DFT results

Ni$_{7}$GaAs$_{2}$ (I4/mmm, no. 139), under biaxial strain of +1% in the (001) plane | mBEEF | DOS within ~0.2 eV of E$_{F}$ 0.446 states/eV per atom
D03 Cu$_{3}$Al, +1% strain applied along the [111] axis | MS1 | DOS within ~0.2 eV of E$_{F}$ 0.260 states/eV per atom | mean carrier speed at the Fermi energy 12.01 10⁵ m/s | E(ε) − E(0) 0.550 meV atom⁻¹ | uniaxial tensile stress (negative in compression) 2.911 GPa
CdSc$_{2}$Zr (P4/mmm, no. 123), under biaxial strain of +2.25% in the (001) plane | DFT-PBEsol | DOS within ~0.2 eV of E$_{F}$ 1.008 states/eV per atom | mean carrier speed at the Fermi energy 2.410 10⁵ m/s | mean biaxial stress (tension positive) 1.665 GPa
PdIn$_{2}$ (Fm-3m, no. 225) | LDA+SOC | DOS within ~0.2 eV of E$_{F}$ 0.386 states/eV per atom
CeCu₃B₂ (No. 191) | DFT (LDA) | DOS within ~0.2 eV of E$_{F}$ 1.107 states/eV per atom
HfTaMoS$_{6}$ (R3, no. 146) | DFT (r2SCAN) | DOS within ~0.2 eV of E$_{F}$ 0.129 states/eV per atom | spin polarization near E$_{F}$ 38.52 % | largest single-site spin moment (m$_{max}$) 2.141 μ_B
TiNbSb (P4/nmm, no. 129) | WC | DOS within ~0.2 eV of E$_{F}$ 0.617 states/eV per atom
palladium monogermanide (PdGe) (P6$_{3}$/mmc, no. 194) | hybrid DFT (HSE06) | DOS within ~0.2 eV of E$_{F}$ 0.321 states/eV per atom | mean carrier speed at the Fermi energy 10.01 10⁵ m/s | Voigt–Reuss–Hill shear modulus 24.70 GPa | isotropic Young's modulus in the Voigt–Reuss–Hill (VRH) scheme 69.90 GPa | total energy with respect to the Pnma structure 106.7 meV atom⁻¹ | Poisson's ratio (Voigt–Reuss–Hill average) 0.415
Ni$_{3}$In$_{2}$Sn$_{3}$ (R-3m, no. 166) | hybrid DFT (HSE06) | DOS within ~0.2 eV of E$_{F}$ 0.337 states/eV per atom
Pt$_{4}$Fe$_{4}$Ga (I4/mmm, no. 139) | AM05 | DOS within ~0.2 eV of E$_{F}$ 0.886 states/eV per atom | spin polarization near E$_{F}$ -65.54 % | largest single-site spin moment (m$_{max}$) 2.758 μ_B
Zr$_{3}$Ru (Pm-3n, no. 223) | DFT-PBEsol | DOS within ~0.2 eV of E$_{F}$ 1.450 states/eV per atom
calcium digermanide (CaGe$_{2}$) (P4$_{2}$/mnm, no. 136) | r²SCAN+D3(BJ) | DOS within ~0.2 eV of E$_{F}$ 0.279 states/eV per atom
YNiIn (P-62m, no. 189), under biaxial strain of +1% in the (10-10) plane | OFR2 | DOS within ~0.2 eV of E$_{F}$ 0.807 states/eV per atom
SrAg$_{6}$As$_{2}$ (P4/mmm, no. 123) | OFR2 | DOS within ~0.2 eV of E$_{F}$ 0.328 states/eV per atom
PdPtCu$_{2}$O$_{4}$ (P2/m, no. 10), -3% [001] uniaxial strain, lateral dimensions fixed | r²SCAN+rVV10 | DOS within ~0.2 eV of E$_{F}$ 0.689 states/eV per atom
NbGe$_{2}$O$_{6}$ (P-31m, no. 162) | PBEsol+SOC | DOS within ~0.2 eV of E$_{F}$ 0.356 states/eV per atom